Simulation summary

- bond cleavage in HCOOH* yielding HCOO* and H* on the (0001) facet of Ru after preadsorption of 1.3 C5H4Et per nm², 1.59 nm² of surface per periodic cell: r2SCAN+rVV10//rev-vdW-DF2 (remark: the same calculation in rev-vdW-DF2 missed its lab check on clean surfaces' barriers; the clean surface's cell may differ in width) transition-state energy relative to that on the clean surface, both referenced to the gas phase -0.08 eV
- dissociation of adsorbed SiH<sub>4</sub> into adsorbed SiH<sub>3</sub> and H on Cl-precovered Mo(110) (5.3 Cl atoms per nm²), 1.12 nm² of surface per periodic cell: RPBE//rev-vdW-DF2 (remark: the layer rearranges into a higher form than its reference, and a lower one may exist; the clean surface's value is doubtful) transition-state energy relative to that on the clean surface, both referenced to the gas phase 1.04 eV